DFT results

O2 adsorbed on hydroxylated wurtzite ZnO(10-10), with 3.0 terminal OH, 3.0 bridging OH and 3.0 H2O per nm², coverage 0.75 per nm², intact by r²SCAN+rVV10 -> closest nonbonded contact between adsorbate O and surface Zn 3.33 Å, maximum adsorption-induced O–O bond length change 0.000 Å